Simulation summary

* (101)-oriented alpha-cristobalite SiO2 with 4.9 Q3 Si-OH surface sites per nm², band of the symmetric N-C stretch of CH3 bonded to N (3 modes per cell) at the reacting site after the step La-O-H* + Hf(NMe2)4 → La-O-Hf(NMe2)3* + HNMe2 (earlier: LaCp3 binds at O-H and loses Cp as CpH, then H2O replaces the grafted group's Cp with OH, releasing CpH (twice)), 1.6 nm² supercell: rev-vdW-DF2 (remark: not checked against measurements; other bonds also changed, which the equation doesn't show; the product may have lower forms) infrared intensity (per cell, field normal to the surface) 39 km/mol